Calculated properties

ordered Ti2Ga0.5Al0.5C [P-6m2, no. 187] | r2SCAN | number of 3d electrons per titanium atom in filled states: 2.8 | E_F-referenced center of mass of the occupied Ti 3d partial DOS: -2.23 eV | number of 4s electrons per gallium atom in filled states: 1.2 | E_F-referenced center of mass of the occupied Ga 4s partial DOS: -5.83 eV | number of 4p electrons per gallium atom in filled states: 2.3 | E_F-referenced center of mass of the occupied Ga 4p partial DOS: -2.47 eV
CoZnAs2O7 [P2_1/c, no. 14] | r2SCAN+U | number of 3d electrons per zinc atom in filled states: 9.9 | band center ε_3d − E_VBM of occupied Zn states: -4.47 eV | number of 3d electrons per cobalt atom in filled states: 7.2 | band center ε_3d − E_VBM of occupied Co states: -2.33 eV | number of 4s electrons per arsenic atom in filled states: 0.5 | band center ε_4s − E_VBM of occupied As states: -9.59 eV
CdCo2Sc3 [P4/mmm, no. 123] | r2SCAN | formation enthalpy: -0.34 eV/atom
AuFe2V2 [P4/mbm, no. 127] | r2SCAN | number of 3d electrons per vanadium atom in filled states: 4.0 | E_F-referenced center of mass of the occupied V 3d partial DOS: -2.03 eV | number of 3d electrons per iron atom in filled states: 6.8 | E_F-referenced center of mass of the occupied Fe 3d partial DOS: -2.65 eV | number of 5d electrons per gold atom in filled states: 9.6 | E_F-referenced center of mass of the occupied Au 5d partial DOS: -5.18 eV
Cu3Y7Te12 [P1, no. 1] | r2SCAN+rVV10 | effective mass of electrons: 0.41 mₑ
Zn7Ag2 [Cmcm, no. 63] | r2SCAN | Zn–Zn nearest-neighbor distance: 2.67 Å | nearest-neighbour bond length d(Ag–Zn): 2.71 Å
BiPdMg3 [P2_1/m, no. 11] | r2SCAN | unscreened free-carrier plasma energy ħω_p: 3.84 eV | minimum Drude plasma frequency over polarization directions: 2.84 eV | lowest-energy plasmon: 12.55 eV | fraction of incident sunlight absorbed by an opaque specimen: 44 % | visible light transmittance of a 10 nm film: 20 % | width of the hyperbolic frequency range: 0.00 eV
UPaO5 [C2/c, no. 15] | r2SCAN | number of 6d electrons per protactinium atom in filled states: 1.5 | band center ε_6d − E_VBM of occupied Pa states: -4.53 eV | number of 5f electrons per protactinium atom in filled states: 1.5 | band center ε_5f − E_VBM of occupied Pa states: -3.27 eV | number of 6d electrons per uranium atom in filled states: 1.5 | band center ε_6d − E_VBM of occupied U states: -4.74 eV
C30H44N2O4 [P-1, no. 2] | r2SCAN+rVV10 | number of 2p electrons per carbon atom in filled states: 2.9 | band center ε_2p − E_VBM of occupied C states: -5.25 eV | number of 1s electrons per hydrogen atom in filled states: 0.7 | band center ε_1s − E_VBM of occupied H states: -5.56 eV | number of 2p electrons per oxygen atom in filled states: 4.4 | band center ε_2p − E_VBM of occupied O states: -5.10 eV
Pd8CuAl2 [C2/m] | r2SCAN | CIELAB lightness L*: 82 | a* value: 1 | yellowness (b*): 4 | colour coordinate C* (CIELAB): 4
Zn2PtMn [Fm-3m, no. 225] | r2SCAN | number of 3d electrons per manganese atom in filled states: 5.7 | E_F-referenced center of mass of the occupied Mn 3d partial DOS: -3.29 eV | number of 5d electrons per platinum atom in filled states: 9.3 | E_F-referenced center of mass of the occupied Pt 5d partial DOS: -3.68 eV | number of 3d electrons per zinc atom in filled states: 10 | E_F-referenced center of mass of the occupied Zn 3d partial DOS: -7.62 eV
La2Rh4PtGe3 [P-4m2] | r2SCAN | intensity reflection coefficient at 450 nm: 46 % | intensity reflection coefficient at 550 nm: 52 % | intensity reflection coefficient at 633 nm: 56 % | intensity reflection coefficient at 650 nm: 57 %
In3Bi2O8 [C2/m, no. 12] | r2SCAN | Bader partial charge averaged over Bi sites: 2.07 e | Bader partial charge averaged over In sites: 1.94 e | Bader partial charge averaged over O sites: -1.24 e
Cu8SiS6 [Pmn2_1, no. 31] | r2SCAN | atomic volume: 15.4 Å^3/atom
Sr3ReO6 [P21/c] | r2SCAN | Re local moment: 0.43 Bohr magnetons
CsAg2MnCl6 [P-1] | r2SCAN+U+rVV10 | Bader partial charge averaged over Cs sites: 0.90 e | Bader partial charge averaged over Ag sites: 0.74 e | Bader partial charge averaged over Mn sites: 1.46 e | Bader partial charge averaged over Cl sites: -0.64 e
SnRh2As [P2_1/c, no. 14] | r2SCAN | atomic volume: 16.9 Å^3/atom
C24H28EuLiN8S4 [C2] | r2SCAN+rVV10 | E_hull: 172 meV/atom | cohesive energy per atom: 4.78 eV/atom | ρ: 1.67 g/cc
Pu2LaO6 [Cm, no. 8] | r2SCAN+U | calculated E_g^dir: 0.98 eV | calculated band gap with SOC: 0.67 eV
Pd3MgAs [C2/m, no. 12] | r2SCAN (remark: metallic, and in good metals electrons carry most of the heat) | ratio of bulk to shear moduli (K/G): 3.09 | compressional wave velocity: 4.45 km s⁻¹ | transverse speed of sound: 2.12 km s⁻¹ | mean sound velocity v_m: 2.38 km s⁻¹ | Debye temperature: 284 K | minimum lattice thermal conductivity: 0.77 W/m-K
Al3ZnAg4Ca2 [P-4m2, no. 115] | r2SCAN | (ρλ)_max (worst transport axis): 14.3 ×10⁻¹⁶ Ω m²
praseodymium aluminium borate [C2/c, no. 15] | r2SCAN | stiffness coefficient c44: 73.9 GPa | stiffness coefficient c55: 104 GPa | stiffness coefficient c66: 108 GPa | stiffness coefficient c15: 28.4 GPa | stiffness coefficient c25: 46.7 GPa | stiffness coefficient c35: 37.3 GPa
Pd8MnGe2 [Cm, no. 8] | r2SCAN | PDOS(E_F) of manganese 3d orbitals per eV per atom of Mn: 0.19 | PDOS(E_F) of palladium 4d orbitals per eV per atom of Pd: 0.29 | PDOS(E_F) of germanium 4s orbitals per eV per atom of Ge: 0.080 | PDOS(E_F) of germanium 4p orbitals per eV per atom of Ge: 0.46
Cs3Y(PO4)2 [P21] | r2SCAN | nearest-neighbour bond length d(P–O): 1.52 Å | nearest-neighbour bond length d(Y–O): 2.19 Å | nearest-neighbour bond length d(Cs–O): 2.94 Å